Calculated properties

trigonal Zr3RuRh2 in P-3m1 | DFT (LDA) (remark: doubtful: it includes the strain energy of another functional's geometry) | formation energy from the elements -0.69 eV atom⁻¹
rhombohedral In2Al5P2As5 in R3m | DFT-HSE06 (remark: doubtful: it includes the strain energy of another functional's geometry) | formation energy from the elements -0.55 eV atom⁻¹
orthorhombic CaCu2In in Pmma | DFT-r2SCAN | formation energy from the elements -0.28 eV atom⁻¹
rhombohedral In5N3P2 in R3m | DFT (LDA) (remark: doubtful: it includes the strain energy of another functional's geometry) | formation energy from the elements -0.05 eV atom⁻¹
orthorhombic CsNa2Bi in Pmmn | vdW-DF3-opt2 (remark: doubtful: it includes the strain energy of another functional's geometry) | formation energy from the elements -0.42 eV atom⁻¹
Ag12Sn2BiSb in I4/mmm | TPSS (remark: doubtful: it includes the strain energy of another functional's geometry) | formation energy from the elements -0.01 eV atom⁻¹
monoclinic In5Sn6 in C2/m | DFT-HSE06 (remark: doubtful: it includes the strain energy of another functional's geometry) | formation energy from the elements 0.11 eV atom⁻¹
trigonal CaAu2AgZn2 in P-3m1 | DFT-r2SCAN | formation energy from the elements -0.45 eV atom⁻¹
trigonal Cd6SSe5 in P31m | DFT-r2SCAN | formation energy from the elements -0.76 eV atom⁻¹
tetragonal Ca3La4 in I4/mmm | DFT-PBEsol | formation energy from the elements 0.03 eV atom⁻¹
orthorhombic Nb2TiVS8 in Cmmm | DFT-HSE06 (remark: doubtful: it includes the strain energy of another functional's geometry) | formation energy from the elements -0.99 eV atom⁻¹
triclinic W2OsTe4 in P-1 | DFT-r2SCAN | formation energy from the elements -0.15 eV atom⁻¹
pyrite-type PdSe2 | SevenNet-l3i5 (machine-learned potential) | formation energy from the elements -0.25 eV atom⁻¹
Mg2NiS4 in Cmmm | TPSS (remark: doubtful: it includes the strain energy of another functional's geometry) | formation energy from the elements -0.91 eV atom⁻¹
hexagonal MgLaZn in P-62m | MACE-MPA-0 (machine-learned potential) | formation energy from the elements -0.27 eV atom⁻¹
rhombohedral HfPt2S6 in R-3 | r²SCAN+D3(BJ)-ATM | formation energy from the elements -0.90 eV atom⁻¹
Ta5Nb3W8 in Cmm2 | SG4 | formation energy from the elements -0.06 eV atom⁻¹
double perovskite LiLa2NbO6 | OFR2 (remark: doubtful: it includes the strain energy of another functional's geometry) | formation energy from the elements -3.19 eV atom⁻¹
monoclinic NbMo2SSe5 in Cm, atomically thin sheet, 1-layer | rVV10 | formation energy from the elements -0.62 eV atom⁻¹
orthorhombic Ti2TaAlIr4Co8 in Fmm2 | GAM (remark: doubtful: it includes the strain energy of another functional's geometry) | formation energy from the elements -0.20 eV atom⁻¹
InAl3N2As2 in P3m1 | DFT-HSE06 (remark: doubtful: it includes the strain energy of another functional's geometry) | formation energy from the elements -0.35 eV atom⁻¹
rhombohedral Ca2Pd3Ga in R-3m | DFT-HSE06 | formation energy from the elements -0.90 eV atom⁻¹
triclinic Ni4Bi2Sb2As3P in P1 | DFT-r2SCAN | formation energy from the elements -0.14 eV atom⁻¹
rhombohedral Hf5Ti2C3N4 in R3m | optB88-vdW (remark: doubtful: it includes the strain energy of another functional's geometry) | formation energy from the elements -1.67 eV atom⁻¹
trigonal SrZn2Sb2O8 in P-3 | optB88-vdW (remark: doubtful: it includes the strain energy of another functional's geometry) | formation energy from the elements -1.61 eV atom⁻¹
orthorhombic Sr3MgIn in Cmcm | TM (remark: doubtful: it includes the strain energy of another functional's geometry) | formation energy from the elements -0.21 eV atom⁻¹
tetragonal Nb4BSi in P4/mcc | MACE-MPA-0 (machine-learned potential) | formation energy from the elements -0.56 eV atom⁻¹
orthorhombic In4GaAs2Sb3 in Imm2 | DFT (LDA) (remark: doubtful: it includes the strain energy of another functional's geometry) | formation energy from the elements -0.12 eV atom⁻¹
tetragonal MgCdTe2 in I-42d | DFT-HSE06 | formation energy from the elements -0.82 eV atom⁻¹
Hf3Co in Cmcm | DFT (LDA) (remark: doubtful: it includes the strain energy of another functional's geometry) | formation energy from the elements -0.24 eV atom⁻¹
hexagonal ScCuIn in P6_3/mmc | PET-OMat-S (machine-learned potential) | formation energy from the elements -0.33 eV atom⁻¹
hexagonal La6IrTe2 in P-62m | optPBE-vdW | formation energy from the elements -0.93 eV atom⁻¹